Calculated properties

| formula | symmetry | case | functional | calculated band gap Eg [eV] |
|---|---|---|---|---|
| C7H3F2N | No. 11 | - | r2SCAN+rVV10+SOC | 3.5 |
| carbon diselenide (CSe2) | No. 167 | under 1 GPa | HSE06+D3 | 2.8 |
| Ba4CuPdSi6 (barium copper palladium silicide) | No. 42 | - | AM05 | 0.0 |
| ordered Mg0.25Hg0.75Te | No. 215 | - | r2SCAN0 | 1.5 |